Computed values

[harmonic transition-state theory on rev-vdW-DF2] SiH2I2* → SiH2I* + I* step on Co/Si-terminated CoSi(100) carrying 0.6 preadsorbed 1,4-diisopropyl-1,4-diazabutadiene (iPr-dad) ligands per nm², 1.56 nm² cell, iPr-dad: 1,4-diisopropyl-1,4-diazabutadiene (remark: this method missed its lab check on clean surfaces' barriers): log10 k_b (s⁻¹ per site, unit coverages) at 300 °C = 5.7, log10 of the unblocked reaction probability per gas-surface encounter at 300 °C (no blocking by the layer) = 0.0
[harmonic transition-state theory on RPBE//rev-vdW-DF2] CH3OH* → CH3* + OH* on C2H5-precovered Ru(10-15) (5.9 C2H5/nm²), 1.35 nm² surface supercell (remark: the layer rearranges into a higher form than its reference, and a lower one may exist; the layer rearranges into a lower form than its reference; the layer has a lower arrangement that the search missed; the search may have missed a lower arrangement of the layer): log10 k_b (s⁻¹ per site, unit coverages) at 300 °C = -2.8